{"formula": "trigonal Al3NiRh", "sg": "P3m1, no. 156", "xc": "r2SCAN meta-GGA", "density ρ [g cm⁻³]": 5.563, "avg. NN distance rNN [Å]": 2.474, "unit-cell edge length a [Å]": 4.082, "cell length c [Å]": 5.017, "avg. NN distance at the Rh site (11 neighbors) [Å]": 2.600}
{"formula": "monoclinic FePtAs6", "sg": "C2/m, no. 12", "xc": "r2SCAN meta-GGA", "density ρ [g cm⁻³]": 7.848, "avg. NN distance rNN [Å]": 2.362, "unit-cell edge length a [Å]": 11.84, "unit cell dimension b [Å]": 8.388, "cell length c [Å]": 8.407, "interaxial angle β in the conventional cell [°]": 134.8}
{"formula": "Cu2AlBS4", "sg": "Fmm2", "xc": "HSE06 hybrid DFT", "density ρ [g cm⁻³]": 3.732, "avg. NN distance rNN [Å]": 2.076}
{"formula": "trigonal InBNSb", "sg": "P3m1, no. 156", "xc": "r2SCAN+rVV10", "density ρ [g cm⁻³]": 6.198, "avg. NN distance rNN [Å]": 2.051, "unit-cell edge length a [Å]": 3.409, "cell length c [Å]": 20.88, "average first-shell bond length around the In site [Å]": 2.953}